When the Co2Cu2In3Sb3 (11-20) surface (P3m1) (t_film = 8.3 Å) is calculated with BEEF-vdW (remark: doubtful: it includes the strain energy of another functional's geometry), the surface energy σ is 0.72 J/m².

When the K5H3F2 (0 1 0) surface (C2/m) (t_film = 7.7 Å) is calculated with PBEsol+D3, the surface energy σ is 0.49 J/m².

We ran DFT-HSE06 on the (11-20) surface of Ru3PtAl4 (R-3m) (10.5 Å film) (remark: doubtful: it includes the strain energy of another functional's geometry) and found that its surface energy σ is 2.51 J/m².

When the CrBaO4 (1 0 0) surface (Cmcm) (t_film = 7.7 Å) is calculated with LDA+U (remark: doubtful: it includes the strain energy of another functional's geometry), the surface energy σ is 0.33 J/m².

We ran DFT-r2SCAN on the (110) surface of Ba3Au4Cu2 (C2/m) (8.5 Å film) and found that its surface energy σ is 0.72 J/m².

When the alpha-CrSr2O4 (0 0 1) surface (t_film = 18.8 Å) is calculated with r2SCAN+rVV10 (remark: doubtful: it includes the strain energy of another functional's geometry), the surface energy σ is 0.87 J/m².

When the NiCo2Rh (1 1 0) surface (P4mm) (t_film = 7.2 Å) is calculated with SevenNet-l3i5 (machine-learned potential), the surface energy σ is 2.17 J/m².

When the LuNaSe2 (11-20) surface (R-3m) (t_film = 8.0 Å) is calculated with sX-LDA (remark: doubtful: it includes the strain energy of another functional's geometry), the surface energy σ is 0.83 J/m².

We ran DFT-r2SCAN on the Al3Ag4 (0 1 0) surface (Cm) (t_film = 7.4 Å) and found that its surface energy σ is 0.99 J/m².

We ran MACE-MPA-0 (machine-learned potential) on the AuRh2Y2 (1 0 1) surface (P4/mbm) (t_film = 10.1 Å) and found that its surface energy σ is 1.20 J/m².

When the (001) surface of Cs2MoO2S2 (C2/c) (13.1 Å film) is calculated with DFT-HSE06, the surface energy σ is 0.10 J/m².

When the AlPtSc (0 0 1) surface (Pnma) (t_film = 11.3 Å) is calculated with DFT-HSE06 (remark: doubtful: it includes the strain energy of another functional's geometry), the surface energy σ is 1.76 J/m².

When the In5NP3As (0 1 0) surface (Cm) (t_film = 4.0 Å) is calculated with DFT-r2SCAN, the surface energy σ is 0.55 J/m².

When the (110) surface of Nb2Ni2GeSi (Pmc21) (9.8 Å film) is calculated with MACE-MPA-0 (machine-learned potential), the surface energy σ is 2.34 J/m².

We ran r2SCAN+rVV10 on the (11-20) surface of SrMgPd2 (R-3m) (6.8 Å film) (remark: doubtful: it includes the strain energy of another functional's geometry) and found that its surface energy σ is 1.08 J/m².

When the Cu4NiPd (1 1 0) surface (P4/mmm) (t_film = 9.4 Å) is calculated with BEEF-vdW (remark: doubtful: it includes the strain energy of another functional's geometry), the surface energy σ is 1.48 J/m².